Simulation summary

Formula	Symmetry	Method	Result	lab value
rhombohedral Cd2NiWO6	#148	r2SCAN+U	theoretical density 8.15 g/cm3; energy relative to the most stable decomposition products 49 meV per atom	-
orthorhombic CoSbSe2S	#62	r2SCAN+rVV10	theoretical density 5.99 g/cm3; energy relative to the most stable decomposition products 54 meV per atom; energy of cohesion 3.59 eV atom⁻¹	-
hexagonal Cs6NaSbPo	#174	r2SCAN+rVV10	theoretical density 3.53 g/cm3; energy of cohesion 1.83 eV atom⁻¹	-
Ba3Ge4C2	Ibam	r2SCAN+rVV10	theoretical density 4.98 g/cm3; energy relative to the most stable decomposition products 68 meV per atom; energy of cohesion 4.74 eV atom⁻¹	-
cubic nickel arsenic sulfide	#198	DFT (r2SCAN)	theoretical density 6.02 g/cm3; energy of cohesion 3.87 eV atom⁻¹; electronic density of states at the Fermi level N(EF) 0.58 per eV per atom	density 5.964 g/cm³ (gersdorffite, 299 K, X-ray diffraction)
LiCdMn2Se4	I-4	DFT-PBE	theoretical density 4.48 g/cm3; energy relative to the most stable decomposition products 69 meV per atom; energy of cohesion 3.16 eV atom⁻¹; electronic density of states at the Fermi level N(EF) 0.40 per eV per atom	-
RhPt7B	I4mm	DFT (r2SCAN)	theoretical density 18.88 g/cm3; energy of cohesion 5.75 eV atom⁻¹; electronic density of states at the Fermi level N(EF) 1.12 per eV per atom	-
orthorhombic CsRbO	#62	r2SCAN+rVV10	theoretical density 4.29 g/cm3; energy relative to the most stable decomposition products 39 meV per atom; energy of cohesion 2.61 eV atom⁻¹	-
orthorhombic MgSn2F6	#31	DFT (r2SCAN)	theoretical density 4.49 g/cm3; energy relative to the most stable decomposition products 24 meV per atom; energy of cohesion 4.36 eV atom⁻¹	-
cubic Cs2Hg3Sn2	#215	DFT (r2SCAN)	theoretical density 6.21 g/cm3; energy of cohesion 1.51 eV atom⁻¹; electronic density of states at the Fermi level N(EF) 0.095 per eV per atom	-
trigonal nickel orthotellurate	#163	r2SCAN+U	theoretical density 6.08 g/cm3	-
orthorhombic Rb2CoH5	#42	DFT (r2SCAN)	theoretical density 2.60 g/cm3; energy of cohesion 2.28 eV atom⁻¹	-